DFT results

Formula & Space group & Case & experimental value & Functional & Remark & Surface energy [J/m²] \\
\hline
Al1 Ga1 In2 O6(11-20) surface & R-3 & 10.5 Å slab & - & SevenNet-0+D3(BJ) (machine-learned potential) & - & 1.1 \\
Ge2 Sb1 Sc1 Te5(010) surface & Cm & 5.9 Å slab & - & MACE-MPA-0 (machine-learned potential) & - & 0.1 \\
Mg1 S2 Se2 Zn3(11-20) surface & P3m1 & 8.0 Å slab & - & r2SCAN meta-GGA & doubtful: it includes the strain energy of another functional's geometry & 0.4 \\
Ni3 Pt1(110) surface & P4/mmm & 7.4 Å slab & - & EAM (force field) & - & 2.2 \\
Ta1 W2(10-10) surface & P-3m1 & 3.9 Å slab & - & revPBE & doubtful: it includes the strain energy of another functional's geometry & 3.2 \\
B2 Co1 Ni1(100) surface & C2/m & 7.2 Å slab & - & MACE-MPA-0 (machine-learned potential) & - & 2.3 \\
Co1 Fe1 Ni2(110) surface & Pmm2 & 6.1 Å slab & - & DFT (PBE) & - & 2.0 \\
α′-Ag3In(111) surface & Pm-3m & 7.3 Å slab & - & r2SCAN+SOC & doubtful: it includes the strain energy of another functional's geometry & 0.7 \\
Pt & Fm-3m & (001) surface, 7.9 Å film & Pt (Fm-3m): mean surface energy 2.28 J/m² (solid at melting point) & r2SCAN meta-GGA & - & 2.1 \\
Na1 Pb1(110) surface & P4/mmm & 4.8 Å slab & - & MACE-MPA-0 (machine-learned potential) & - & 0.2 \\
As2 Ga3 Sb1(11-20) surface & P3m1 & 4.2 Å slab & - & PET-OMat-S+D3(BJ) (machine-learned potential) & - & 0.6 \\
In3P2As & P3m1 & (11-20) surface, 4.3 Å film & - & PET-OMAD-S (machine-learned potential) & - & 0.5 \\
Ag1 Cu2 Sn1(100) surface & Pmn21 & 8.9 Å slab & - & DFT (PBE) & doubtful: it includes the strain energy of another functional's geometry & 0.6 \\
calcium diazenide (CaN2) & I4/mmm & (100) face, 5.3 Å slab & - & PBE+D4 & doubtful: it includes the strain energy of another functional's geometry & 0.8 \\
Hf3 O8 W1(100) surface & Cmmm & 6.8 Å slab & - & DFT (PBE) & - & 0.8 \\
InTiAs2 & P3m1 & (11-20) surface, 6.3 Å film & - & DFT (PBEsol) & doubtful: it includes the strain energy of another functional's geometry & 0.5 \\